Simulation summary

Task: estimate the DFT (r2SCAN) result for CuSO4 (P21/m).
Answer: onset voltage of reduction relative to lithium 3.50 V and Li capacity of the first reduction step 336 mAh/g